Computed values

According to HSE, the C interstitial (C_i) in hexagonal molybdenum ditelluride has a distance from the C atom to its nearest neighbour, Mo (charge +2) of 2.01 Å.